{"compound": "amorphous HfO2 surface with an OH density of 6.7 nm⁻²", "system": "reaction pyrrole → NC4H4* + H* (by N-H scission), 1.19 nm² supercell, gas pressure 10 Pa", "method": "transition-state theory on r2SCAN+rVV10", "remark": "this method missed its lab check on sticking probabilities; a higher saddle may lie on the way; an approximate top, which may be no true saddle; one patch of a glass that a learned potential made; the product can fall back, so it assumes a further step that takes 1 s; with estimated vibrations", "log₁₀ of the net reaction rate per surface site (s⁻¹) at 150 °C, side reactions ignored": -4.3, "log₁₀ of the net reaction rate per surface site (s⁻¹) at 250 °C, side reactions ignored": -6.0, "log₁₀ of the net reaction rate per surface site (s⁻¹) at 350 °C, side reactions ignored": -7.1, "log₁₀ of the net reaction rate per surface site (s⁻¹) at 450 °C, side reactions ignored": -7.9}
{"compound": "aqueous conversion of [Sb(C4H4O6)(OH)(H2O)2] (square pyramidal, singlet, ligand bound by 1 alcohol O and 1 carboxyl O, protonated at alcohol O and carboxyl O) to [Sb(C4H4O6)(OH)(H2O)] (seesaw, singlet, ligand bound by 1 alcohol O and 1 carboxyl O, protonated at alcohol O and carboxyl O)", "system": "balanced by liquid water; ligand, in any protonation state: L-tartrate", "method": "ωB97M-V/SMD//B3LYP-D4 with 12 explicit outer waters and a learned potential's vibrations", "remark": "not checked against measurements; unsure by about 10 kJ/mol", "standard Gibbs free energy change at 25 °C [kJ mol⁻¹]": 3.0}
{"compound": "(100)-oriented Si0.5Ge0.5 in the 2×1 dimer reconstruction with one chemisorbed H at every dimer atom", "system": "O atom (in ClMoO2; bonded to Mo; one of 2 alike) of the adsorbed product of the step Si-H* + MoO2Cl2 → Si-MoO2Cl* + HCl, θ = 0.82 nm⁻²", "method": "r2SCAN ΔSCF on r2SCAN+rVV10 geometries", "remark": "its lab check passed, but had no case like this; one random arrangement of the alloy; the product may have lower forms; less sure, as electrons probably drifted into a level that the hole pulls down", "E_B(O 1s) (adsorbate-free surface E_vac = 0, calibrated to one experimental line) [eV]": 535.07}
{"compound": "a-SiO2 (4.1 OH/nm²)", "system": "band of the O-H stretch of hydrogen-bonded OH bonded to Si (the 3rd highest in wavenumber of 3 such; one mode per cell) at the reacting site before the step O-H* + HfCl4 → O-HfCl3* + HCl, in-plane cell area of 1.5 nm²", "method": "r2SCAN+rVV10", "remark": "one small patch, and a learned potential made the glass", "mean length of the bonds involved in the stretch [Å]": 0.973, "longitudinal Cartesian force constant between the bonded atoms [eV/Å²]": 42.7, "hydrogen-bonded H···O separation [Å]": 1.70}
{"compound": "the gas-phase ion-pair formation e⁻ + Nb(NMe2) → Nb⁺ + NMe2⁻ + e⁻", "method": "B2GP-PLYP-D3(BJ)//ωB97X-D3(BJ)", "remark": "not checked against measurements; an atom's spin-orbit lowering may be too small", "0 K thermochemical limit for the reaction [eV]": 9.78}
{"compound": "Sc at the Σ5 (210)[001] symmetric tilt grain boundary in fcc Cu", "system": "1.17 solute atoms per nm²", "method": "DFT-PBEsol", "remark": "the same calculation in r2SCAN missed its lab check", "lowest segregation energy E_seg,min with respect to the most stable solute site in bulk Cu (negative if bound) [eV]": -0.87}
{"compound": "an O vacancy near the interface of amorphous HfO2 on amorphous In3GaZn2O8", "system": "2.0 Å into the amorphous In3GaZn2O8 from interface 2, total charge +1, reaction: H in the O vacancy → the vacancy + H on a nearby anion", "method": "HISS + transition-state theory with a kT/h prefactor", "remark": "one path at one site in one model; may include a change elsewhere in the stack; not checked against measurements", "log10 k_f (k_f in s⁻¹, ZPE-corrected) at 125 °C": -6.8, "log10 k_f (k_f in s⁻¹, ZPE-corrected) at 400 °C": 1.5, "log10(k_reverse [s⁻¹]) at 125 °C, incl. ZPE": 1.2, "log10(k_reverse [s⁻¹]) at 400 °C, incl. ZPE": 6.2}
{"compound": "gas-phase electron-impact dissociative ionization MoO2ClI + e⁻ → O⁺ + MoOClI + 2e⁻", "method": "r2SCAN-D4//ωB97X-D3(BJ)", "remark": "not checked against measurements", "0 K thermochemical limit for the reaction [eV]": 20.05}
{"compound": "a shorted capacitor of wurtzite GaN (0001) between Cu(111) electrodes", "system": "8 cation planes thick, fcc Cu strained to fit the film, abrupt single-domain model", "method": "PBEsol with a finer k-mesh on r2SCAN+rVV10 geometries", "remark": "the same calculation in r2SCAN+rVV10 missed its lab check; includes any change in the interface's bonding", "ΔΦ_B for electrons (P away from electrode − P toward electrode) [eV]": -0.08}
{"compound": "amorphous In-Ga-Zn oxide (In:Ga:Zn = 5:1:3)", "system": "O atom (bonded to 3 In and 1 Zn at 1.95 to 2.33 Å), defect-free, quenched sample 1", "method": "r2SCAN with semicore states", "remark": "such values missed their lab check; a learned potential made the glass", "C_Q (e²qQ/h) of ¹⁷O [MHz]": -2.65}
{"compound": "amorphous Al2O3 with 7.2 OH per nm²", "system": "reaction [C6H6N]* + MoO2Br2 → Br* + [C6H6N]MoO2Br at a full inhibitor layer of aniline (bound by aniline + OH* → C6H6N* + H2O; 4.5 per nm²), 1.11 nm² cell", "method": "optB88-vdW//r2SCAN+rVV10", "remark": "not checked against measurements; one patch of a glass that a learned potential made; the slab has a lower form", "reaction energy from the separated reactants to the separated products [eV]": 0.51}
{"compound": "gas-phase ion-pair formation e⁻ + InMe(NEt2) → In(NEt2)⁺ + CH3⁻ + e⁻", "method": "PBE0-D3(BJ)//ωB97X-D3(BJ)", "remark": "not checked against measurements", "0 K thermochemical limit for the reaction [eV]": 7.46}
{"compound": "reaction 15 AlH3(N(CH3)3)(g) + 2 IrF6(g) → Ir2Al9(s) + 6 AlHF2(g) + 15 N(CH3)3(g) + 39/2 H2(g)", "method": "rev-vdW-DF2", "remark": "this method missed its lab check, putting depositions too far uphill", "electronic energy of reaction [eV]": -30.66, "free energy change of the reaction at 200 °C, 1 bar of each gas [eV]": -46.03, "free energy change of the reaction at 300 °C, 1 bar of each gas [eV]": -48.99, "free energy change of the reaction at 400 °C, 1 bar of each gas [eV]": -51.97}
{"compound": "Ge", "space_group": "Fd-3m", "system": "S on Ge's site at the extrinsic stacking fault on (111), charge 0, relative to its site in the bulk", "method": "PBEsol on rescaled r2SCAN geometries (VASP)", "remark": "not checked against measurements; the reference site may not be converged; a lower structure may be missing", "E_site at d = 1.2 Å from the fault center (cubic layer) [eV]": -0.130, "E_seg (hexagonal stacking, 2.0 Å from the fault midplane) [eV]": -0.117}
{"compound": "zinc blende AlN with B on 20.8% of the cation sites", "system": "stress-free, one quasi-random Al38B10N48 cell", "method": "DFT-PBEsol", "remark": "not checked against measurements", "cell parameter a [Å]": 4.224}
{"compound": "reaction Rh(EtCp)(chd)* → Rh(cyclo[CH2CHCHCHCHCH])(EtCp)* + H* on Rh(111)", "system": "chd: 1,3-cyclohexadiene", "method": "harmonic transition-state theory on RPBE//rev-vdW-DF2", "log10 k_b (s⁻¹ per site, unit coverages) at 300 °C": 0.2, "base-10 logarithm of the reactive sticking coefficient at 300 °C": -13.8}